Ta at the Σ3 (110) twist grain boundary in bcc Mo, one solute atom per 0.84 nm² / DFT (r2SCAN) (remark: only its sign was checked against measurements) / Rice-Wang strengthening energy per solute atom (positive = strengthening, negative = embrittling), solute in its most stable site on either fracture surface -0.04 eV / change in ideal work of separation per area, solute in its most stable free-surface site on either side -0.01 J m-2
amorphous indium gallium zinc oxide with an atomic ratio of In:Ga:Zn = 2:1:2, O atom (bonded to 2 In and 2 Zn; 3.47 Å from the defect) at an O vacancy holding two H (charge 0; as two H on metals; the missing O was bonded to 3 In and 1 Ga; nearest metals Ga at 1.9 Å, In at 2.3 Å, In at 2.6 Å, In at 2.6 Å and Ga at 3.3 Å) / DFT (r2SCAN) (remark: not checked against measurements; a learned potential made the glass; with the core hole its sign may differ) / ΔEB(O 1s, initial state) with respect to the pristine-film O average 0.31 eV / change in the atom's initial-state O 1s binding energy on introducing the defect 0.17 eV
polar o-phase of ZrO₂ (Pca2₁), (111) film, -2% biaxial strain, single domain, axis 1 = long axis, axis 3 ∥ P (fluorite reference) / r2SCAN+rVV10 (remark: not checked against measurements) / elastic constant C11 427 GPa / elastic constant C22 400 GPa / elastic constant C33 370 GPa / elastic constant C23 132 GPa / elastic constant C13 133 GPa / elastic constant C12 179 GPa
interstitial H in amorphous In-Ga-Zn-O with an In:Ga:Zn atomic ratio of 2:2:1, sample #7 (168 atoms), Fermi level at the CBM, relative to ½H₂ / hybrid DFT (HSE06) (remark: a learned potential made the glass; not checked against measurements) / lowest defect formation energy over all sites, charge state +1 -1.01 eV / defect formation energy at the lowest-energy site (q = -1, only the hydride counted for q = -1) 0.73 eV